Computed values

amorphous SiO2 with 4.1 OH per nm², reaction O-H* + Ru(EtCp)2 → O-Ru(EtCp)* + EtCpH (Ru(EtCp)2 = bis(ethylcyclopentadienyl)ruthenium) at a full inhibitor layer of butyl(dimethylamino)dimethylsilane (bound by SiMe2(nBu)(NMe2) + H* → SiC6H15* + C2H7N; 2.1 per nm²), 1.45 nm² cell, gas at 10 Pa | transition-state theory on rev-vdW-DF2//r²SCAN+rVV10 (remark: not checked against measurements; an unconfirmed saddle; one patch of a glass that a learned potential made; the separated products may be too high; the slab has a lower form; with estimated vibrations) | log10(r_net / s⁻¹) per site at 150 °C, competing reactions neglected -27.7 | log10(r_net / s⁻¹) per site at 250 °C, competing reactions neglected -23.0 | log10(r_net / s⁻¹) per site at 350 °C, competing reactions neglected -19.8